Simulation summary

TiPN3 (space group Amm2, #38)
functional: DFT (r2SCAN)
Ti rms displacement from equilibrium along a, ⟨u_a²⟩^(1/2), at 298 K: 0.051 Å
u_rms(Ti) along b at 298 K: 0.077 Å
square root of the c-axis mean-square displacement (MSD) of Ti at 298 K: 0.070 Å
P rms displacement from equilibrium along a, ⟨u_a²⟩^(1/2), at 298 K: 0.050 Å
u_rms(P) along b at 298 K: 0.062 Å
square root of the c-axis mean-square displacement (MSD) of P at 298 K: 0.068 Å